crystal, space group, system, theory, result
ZrPt2, #71, -, HSE06, calculated E_gap 0.00 eV
YSeF, #12, -, r2SCAN+D3(BJ), hole effective mass (harmonic mean over directions) 0.836 mₑ; modulus of rigidity (Hill average) 23.22 GPa; E_Hill 62.56 GPa; Poisson's ratio νH in the Hill approximation 0.347
C6H3I2NSe3, #2, "+3% [010] uniaxial strain, lateral dimensions fixed", rVV10, calculated E_gap 0.28 eV
CdSnF6, #148, -, optB86b-vdW, calculated E_gap 4.03 eV
Hf7Ga2O6, #12, -, PET-OMat-S (machine-learned potential), compression modulus 162 GPa
ordered Y2S0.5Se2.5, #12, lattice parameters set to Sc4SSe5 values, EV93, calculated E_gap 0.00 eV
MnFe3PdNi3, Imm2, -, MACE-MPA-0 (machine-learned potential), "modulus of rigidity (Hill average) 73.17 GPa; E_Hill 189.4 GPa; Poisson's ratio νH in the Hill approximation 0.294; speed of sound (longitudinal, polycrystalline) 5.410 km/s; transverse acoustic velocity vT in polycrystalline form 2.920 km/s; elastic Debye temperature θD 421.4 K"
Hf5FeAg4, #123, -, PBEsol, ΔEf -0.05 eV atom⁻¹